Simulation summary

| formula | space group | functional | result |
|---|---|---|---|
| cubic ordered Hf0.75Zr0.25C | Pm-3m, cubic | the Boltzmann equation for a metal (on r2SCAN's electron-phonon coupling, with PBEsol's spin-orbit correction) | mean free path of electrons at 300 K in r2SCAN, with any correction for spin-orbit coupling 23.5 nm; phonon-limited resistivity at 300 K in r2SCAN, with any correction for spin-orbit coupling 16.91 μΩ cm; resistivity at 300 K of a square wire 8 nm wide in r2SCAN, with any correction for spin-orbit coupling 47.0 μΩ cm; Drude lifetime of the electrons at 300 K in r2SCAN, with any correction for spin-orbit coupling 28.7 fs; ratio of the highest to the lowest resistivity by direction in r2SCAN, with any correction for spin-orbit coupling 1.00; phonon-limited resistivity at 300 K along the best direction in r2SCAN, with any correction for spin-orbit coupling 16.91 μΩ cm |
| orthorhombic AlNi3Ca3 | Cmcm, orthorhombic | phonons alone in r2SCAN, at 300 K | mean free path of electrons at 300 K in r2SCAN, with any correction for spin-orbit coupling 9.4 nm; phonon-limited resistivity at 300 K in r2SCAN, with any correction for spin-orbit coupling 21.21 μΩ cm |